First-principles data

RPBE//rev-vdW-DF2 predicts that chd adsorbed on Ru(0001) precovered with 1.3 dmbd per nm² (1.59 nm² cell, chd: 1,3-cyclohexadiene, dmbd: 2,3-dimethylbutadiene) (remark: the same calculation in rev-vdW-DF2 missed its lab check on clean surfaces) has an Ead (negative = bound) of -0.35 eV. RPBE//rev-vdW-DF2 gives CH3 adsorbed on Ir(211) precovered with 1.6 (EtCp) per nm² (1.82 nm² cell) (remark: the same calculation in rev-vdW-DF2 missed its lab check on clean surfaces) an Ead (negative = bound) of -2.00 eV. RPBE-D3//r2SCAN+rVV10 predicts that CO on unterminated Si(111)-(2×2) adatom/rest-atom surface (molecular adsorption, coverage 0.65 nm⁻²) (remark: the same calculation in r2SCAN+rVV10 missed its lab check; at best metastable, as a reacted form is lower in r2SCAN+rVV10) has an energy of adsorption, negative when adsorption is favorable of -0.12 eV. rev-vdW-DF2 gives Al(CH3CH(CH2)CH3)3 adsorbed on Al-terminated θ-CuAl2(001) precovered with 5.5 I per nm² (cell cross-section 1.83 nm^2) (remark: this method missed its lab check on clean surfaces; it may split as it lands; the search may have missed a lower arrangement of the layer) an Ead (negative = bound) of -0.83 eV. optB88-vdW//rev-vdW-DF2 predicts that SiH₂Cl₂/CoSi₂(111) (Si termination, CO precoverage 3.6 nm⁻²) (cell cross-section 1.12 nm^2) (remark: the same calculation in rev-vdW-DF2 missed its lab check on clean surfaces) has an Ead (negative = bound) of -0.58 eV and a ΔE_ads relative to the clean surface (positive = weaker adsorption) of -0.13 eV. optB88-vdW//rev-vdW-DF2 gives SiCl4 adsorbed on Ni/Si-terminated NiSi(111) precovered with 1.9 Me-amd per nm² (1.54 nm² cell, Me-amd: N,N'-dimethylacetamidinate) (remark: the same calculation in rev-vdW-DF2 missed its lab check on clean surfaces; the search may have missed a lower arrangement of the layer) an Ead (negative = bound) of -0.72 eV. RPBE-D3//r2SCAN+rVV10 predicts that HNMe2 adsorbed on hydroxylated α-Al2O3(1-102), with 4.1 terminal OH and 4.1 bridging OH per nm² (molecular adsorption, coverage 0.82 nm⁻²) (remark: not checked against measurements) has an energy of adsorption, negative when adsorption is favorable of -1.44 eV.